First-principles data

r²SCAN+rVV10 run on Pd₆TeSe₇ (space group #8) finished: electronic density of states near the Fermi level (within about 0.4 eV) = 0.390 states/eV per atom
PBEsol run on RuCoCu₂Al₂ intermetallic (space group #42) finished: electronic density of states near the Fermi level (within about 0.2 eV) = 0.863 states/eV per atom, spin polarisation in the vicinity of the Fermi level = -3.18 %, largest atomic spin magnetic moment = 1.165 Bohr magnetons